Calculated properties

| formula | case | functional | remark | Bader charge of Ru (ground state) [e] | Bader charge of Ru (with the core hole, counting its charge) [e] |
|---|---|---|---|---|---|
| Ru(0001) slab with an ordered (2×2) overlayer of O adatoms in threefold hcp positions (¼ monolayer) | surface Ru atom (bonded to H, O and 9 Ru; 1.1 Å below the adsorbate-free surface's top heavy atom) beside the adsorbed product of the step H2O → OH* + H* (H2O dissociates at a bond to H), at a coverage of 0.99/nm² | r²SCAN on r²SCAN+rVV10 geometries | the product may have lower forms | 0.28 | -0.04 |